First-principles data

HSE06 predicts that a C dopant on an O site paired with a F dopant on an O site (C_O–F_O) in HfZrO₄ (Pc, #7) (polar orthorhombic phase, Hf and Zr in alternate (001) planes, charge 0, spin 1/2, on the O site with 1 Hf and 2 Zr at a mean 2.11 Å and the O site with 2 Hf and 2 Zr at a mean 2.19 Å, about C1 symmetry, nucleus: O with 2 Hf at 2.07 to 2.12 Å and 1 Zr at 2.14 Å, 4.3 Å from the atom with the most spin) (remark: this charge is never the stable one) has a spin-up minus spin-down p occupation in the atom's PAW sphere of 0.015 electrons.
HSE06 gives Ba on Hf's site next to S on O's site in monoclinic HfO2 (P21/c) (charge +1, spin 1/2, on the O site with 3 Hf at a mean 2.08 Å, about C1 symmetry, nucleus: O with 1 S at 2.02 Å and 3 Hf at 2.14 to 2.22 Å, 2.02 Å from the atom with the most spin) (remark: this charge is never the stable one) a spin-up minus spin-down p occupation in the atom's PAW sphere of 0.151 electrons.
HSE06 predicts that an Al dopant on a B site paired with an O dopant on a N site (Al_B–O_N) in hexagonal BN (at the measured lattice, charge 0, spin 1/2, about Cs symmetry, nucleus: N with 3 B at 1.44 to 1.47 Å, 1.47 Å from the atom with the most spin, mean of 2 alike) has a spin-up minus spin-down p occupation in the atom's PAW sphere of 0.029 electrons.
HSE06 gives Ge on Zr's site next to interstitial O in monoclinic ZrO2 (P21/c) (charge +1, spin 1/2, about C1 symmetry, nucleus: O with 4 Zr at 2.14 to 2.28 Å, 2.79 Å from the atom with the most spin) a spin-up minus spin-down p occupation in the atom's PAW sphere of 0.013 electrons.
HSE06 gives a Be dopant on a Ga site paired with a C dopant on an O site (Be_Ga–C_O) in beta-Ga₂O₃ (C2/m, #12) (charge 0, spin 1/2, on the Ga site with 4 O at a mean 1.84 Å and the O site with 3 Ga at a mean 1.87 Å, about C1 symmetry, nucleus: O with 1 C at 1.47 Å and 3 Ga at 1.99 to 2.23 Å, 1.47 Å from the atom with the most spin) (remark: this charge is never the stable one) a spin-up minus spin-down p occupation in the atom's PAW sphere of 0.028 electrons.
HSE06 gives a N dopant on an O site paired with a vacancy on the Al sublattice (N_O–V_Al) in θ-Al₂O₃ (C2/m, #12) (charge -1, spin 1/2, on the Al site with 4 O at a mean 1.77 Å and the O site with 3 Al at a mean 1.79 Å, about C1 symmetry, nucleus: N with 1 O at 1.35 Å and 2 Al at 1.89 to 2.02 Å, part of the defect and with the most spin) (remark: this charge is never the stable one) a spin-up minus spin-down p occupation in the atom's PAW sphere of 0.387 electrons.
HSE06 gives a Co dopant on a Hf site (Co_Hf) in zircon-type HfSiO₄ (charge 0, spin 5/2, about Cs symmetry, nucleus: O with 1 Si at 1.66 Å and 1 Hf at 2.15 Å, 2.78 Å from the atom with the most spin) a spin-up minus spin-down p occupation in the atom's PAW sphere of 0.612 electrons.
HSE06 gives interstitial O next to interstitial O in hexagonal La2O3 (P-3m1) (charge -1, spin 1/2, about C1 symmetry, nucleus: O with 4 La at 2.34 to 2.41 Å and 2 O at 2.41 to 2.56 Å, 2.41 Å from the atom with the most spin) (remark: this charge is never the stable one) a spin-up minus spin-down p occupation in the atom's PAW sphere of 0.116 electrons.
HSE06 gives a Be dopant on a Ga site (Be_Ga) in wurtzite GaN (charge 0, spin 1/2, about C3v symmetry, nucleus: N with 4 Ga at 1.95 Å, 2.99 Å from the atom with the most spin, mean of 3 alike) a spin-up minus spin-down p occupation in the atom's PAW sphere of 0.032 electrons.
HSE06 predicts that B on Mg's site next to Li on Mg's site in MgO (Fm-3m) (charge -1, spin 1/2, about Cs symmetry, nucleus: O with 1 B at 1.58 Å and 5 Mg at 2.08 to 2.36 Å, 1.58 Å from the atom with the most spin) has a spin-up minus spin-down p occupation in the atom's PAW sphere of 0.018 electrons.
HSE06 gives Ge on Al's site next to Hf on Al's site in wurtzite AlN (P63mc) (charge -1, spin 1/2, about Cs symmetry, nucleus: N with 3 Al at 1.86 to 1.89 Å and 1 Hf at 2.11 Å, 2.11 Å from the atom with the most spin, mean of 2 alike) a spin-up minus spin-down p occupation in the atom's PAW sphere of 0.011 electrons.
HSE06 gives a Cd dopant on an In site (Cd_In) in bixbyite In₂O₃ (Ia3̄, #206) (charge +1, spin 1, on the In site with 6 O at a mean 2.19 Å, about C2 symmetry, nucleus: O with 1 Cd at 2.15 Å and 3 In at 2.18 to 2.21 Å, 2.84 Å from the atom with the most spin, mean of 2 alike) (remark: a lower, rearranged state exists) a spin-up minus spin-down p occupation in the atom's PAW sphere of 0.095 electrons.
HSE06 predicts that a Ga dopant on a Ge site paired with a Ga dopant on a Ge site (Ga_Ge–Ga_Ge) in argutite (GeO₂) (charge 0, spin 1, about Cs symmetry, nucleus: O with 3 Ge at 1.89 to 1.90 Å, 4.9 Å from the atom with the most spin, mean of 2 alike) has a spin-up minus spin-down p occupation in the atom's PAW sphere of 0.027 electrons.
HSE06 predicts that a Rh dopant on a Si site (Rh_Si) in beta-Si₃N₄ (charge 0, spin 1/2, about Cs symmetry, nucleus: N with 2 Si at 1.69 to 1.71 Å and 1 Rh at 1.95 Å, 1.95 Å from the atom with the most spin, mean of 2 alike) has a spin-up minus spin-down p occupation in the atom's PAW sphere of 0.054 electrons.
HSE06 gives a C dopant on an O site paired with a S dopant on an O site (C_O–S_O) in α-quartz SiO₂ (P3₂21, #154) (charge +1, spin 1/2, about C1 symmetry, nucleus: O with 2 Si at 1.60 to 1.62 Å, 2.73 Å from the atom with the most spin) a spin-up minus spin-down p occupation in the atom's PAW sphere of 0.013 electrons.
HSE06 predicts that Co on Ti's site in anatase TiO2 (I41/amd) (charge -2, spin 3/2, about C2 symmetry, nucleus: O with 2 Ti at 1.86 to 1.87 Å and 1 Co at 2.13 Å, 2.13 Å from the atom with the most spin, mean of 2 alike) has a spin-up minus spin-down p occupation in the atom's PAW sphere of 0.033 electrons.